Computed values

In0.1429Ga0.1429Zn0.1429O0.5714 glass, strontium-for-zinc substitution (Sr(Zn)), site-averaged, E_F at VBM, μ from fcc Sr and hcp Zn by DFT (r2SCAN) (remark: the same calculation in HSE06 failed its lab check; a learned potential made the glass) => formation energy (charge +1) -2.62 eV, formation energy (charge 0) -2.60 eV
amorphous SiO2, interstitial N, mean over sites, Fermi level at the valence band's top, against N2 molecules by hybrid DFT (HSE06) (remark: this method failed its lab check; a learned potential made the glass; HSE06 spreads holes too much in silica) => formation energy (charge +1) 1.91 eV, formation energy (charge 0) 4.13 eV, formation energy (charge -1) 8.92 eV, formation energy (charge -2) 14.87 eV